First-principles data

GGA-PBE run on WTe2, sheet, -1% biaxial strain in its plane finished: energy difference ΔE with respect to the unstrained lattice = 2.077 meV atom⁻¹, mean in-plane stress (σxx + σyy)/2 (negative in compression) = -0.919 N/m
SevenNet-l3i5 (machine-learned potential) run on alpha-nickel monosulfide in P63/mmc, uniaxially strained by -1% along [1-100] finished: energy difference ΔE with respect to the unstrained lattice = 0.199 meV atom⁻¹, σ_uniaxial (tensile > 0) = -0.493 GPa
PET-OMAD-S (machine-learned potential) run on ZrSi5N8 in I-4, under uniaxial strain of +1.6% in the [100] direction, other dimensions fixed finished: energy difference ΔE with respect to the unstrained lattice = 2.228 meV atom⁻¹, σ_uniaxial (tensile > 0) = 4.473 GPa
SevenNet-l3i5 (machine-learned potential) run on CdZnSe2 in R3m, +4.5% biaxial strain in the (0001) plane, other dimensions held finished: energy difference ΔE with respect to the unstrained lattice = 34.45 meV atom⁻¹, avg. in-plane stress (+ = tension) = 4.176 GPa
PBE+D3(BJ) run on MgSn7O8 (magnesium tin oxide) in I4mm, shear strain of +1.8% between the [100] and [001] directions finished: energy difference ΔE with respect to the unstrained lattice = 0.320 meV atom⁻¹, shear stress τ = 0.331 GPa
SevenNet-l3i5 (machine-learned potential) run on SnSi2Ge3 in P3m1, uniaxially strained by -2% along [0001] finished: energy difference ΔE with respect to the unstrained lattice = 2.642 meV atom⁻¹, σ_uniaxial (tensile > 0) = -1.754 GPa
PET-MAD-S 1.6 (machine-learned potential) run on PbSiGe2 in P3m1, biaxial ε∥ = -1.5%, (0001) plane finished: energy difference ΔE with respect to the unstrained lattice = 4.312 meV atom⁻¹, avg. in-plane stress (+ = tension) = -1.763 GPa
PET-OMat-S+D3(BJ) (machine-learned potential) run on indium(III) phosphide, biaxial ε∥ = -2%, (001) plane finished: energy difference ΔE with respect to the unstrained lattice = 5.559 meV atom⁻¹, avg. in-plane stress (+ = tension) = -1.774 GPa
PET-OMat-S (machine-learned potential) run on TiMoN2 (titanium molybdenum nitride) in P-6, uniaxially strained by -1% along [11-20] finished: energy difference ΔE with respect to the unstrained lattice = 1.031 meV atom⁻¹, σ_uniaxial (tensile > 0) = -3.193 GPa
GGA-PBEsol run on 8H-zinc(II) sulfide, biaxial ε∥ = -0.5%, (10-10) plane finished: energy difference ΔE with respect to the unstrained lattice = 0.486 meV atom⁻¹, avg. in-plane stress (+ = tension) = -0.693 GPa
GGA-PBEsol run on AlGa3O6 in Cm, -1% biaxial strain in the (010) plane finished: energy difference ΔE with respect to the unstrained lattice = 2.906 meV atom⁻¹, avg. in-plane stress (+ = tension) = -3.880 GPa
GGA-PBE run on Sn4S5SeTe2 in Cm, biaxial ε∥ = +1.5%, (010) plane finished: energy difference ΔE with respect to the unstrained lattice = 1.648 meV atom⁻¹, avg. in-plane stress (+ = tension) = 0.619 GPa
MACE-MPA-0 (machine-learned potential) run on CSi2N4 in P21/m, uniaxially strained by -1% along [010] finished: energy difference ΔE with respect to the unstrained lattice = 1.151 meV atom⁻¹, σ_uniaxial (tensile > 0) = -3.998 GPa
rigid-ion Morse (force field) run on Ba2CaTi3O9 (barium calcium titanium oxide) in P4/mmm, biaxial ε∥ = +0.5%, (001) plane finished: energy difference ΔE with respect to the unstrained lattice = 0.477 meV atom⁻¹, avg. in-plane stress (+ = tension) = 1.199 GPa
r²SCAN run on NbWO4 (niobium tungsten oxide) in Cmmm, uniaxially strained by -0.8% along [100] finished: energy difference ΔE with respect to the unstrained lattice = 1.382 meV atom⁻¹, σ_uniaxial (tensile > 0) = -4.850 GPa
MACE-MPA-0 (machine-learned potential) run on lead zirconium oxide in Amm2, +3% (001) biaxial strain, out-of-plane dimension fixed finished: energy difference ΔE with respect to the unstrained lattice = 25.66 meV atom⁻¹, avg. in-plane stress (+ = tension) = 8.416 GPa
revPBE+D3(BJ) run on GaBNP in P-6m2, +2.4% uniaxial strain along [11-20], other dimensions held finished: energy difference ΔE with respect to the unstrained lattice = 11.13 meV atom⁻¹, σ_uniaxial (tensile > 0) = 9.996 GPa
GFN1-xTB (tight binding) run on InGaAlP3 (indium gallium aluminum phosphide) in P3m1, shear strain of +3% between the [0001] and [11-20] directions finished: energy difference ΔE with respect to the unstrained lattice = 1.864 meV atom⁻¹, shear stress τ = 0.862 GPa
EAM (force field) run on CsCl-type TaMo, +1.5% (111) biaxial strain, out-of-plane dimension fixed finished: energy difference ΔE with respect to the unstrained lattice = 11.50 meV atom⁻¹, avg. in-plane stress (+ = tension) = 7.094 GPa
r²SCAN run on Ba2TiSnO6 (barium titanium tin oxide) in Pmm2, uniaxially strained by -1.6% along [001] finished: energy difference ΔE with respect to the unstrained lattice = 2.184 meV atom⁻¹, σ_uniaxial (tensile > 0) = -2.973 GPa
GFN1-xTB (tight binding) run on ZrMoS4 (zirconium molybdenum sulfide), 2D form, under an in-plane biaxial strain of +2% finished: energy difference ΔE with respect to the unstrained lattice = 8.500 meV atom⁻¹, mean in-plane stress (σxx + σyy)/2 (negative in compression) = 1.865 N/m
MACE-MPA-0 (machine-learned potential) run on Ti3VSi4 (titanium vanadium silicide) in Pmmm, biaxial ε∥ = -3%, (010) plane finished: energy difference ΔE with respect to the unstrained lattice = 23.00 meV atom⁻¹, avg. in-plane stress (+ = tension) = -9.561 GPa
LDA run on SiGe in Ama2, +1.6% uniaxial strain along [100], other dimensions held finished: energy difference ΔE with respect to the unstrained lattice = 2.818 meV atom⁻¹, σ_uniaxial (tensile > 0) = 2.700 GPa
GGA-PBEsol run on coesite (SiO2) in C2/c, +2.25% biaxial strain in the (001) plane finished: energy difference ΔE with respect to the unstrained lattice = 6.515 meV atom⁻¹, avg. in-plane stress (+ = tension) = 4.314 GPa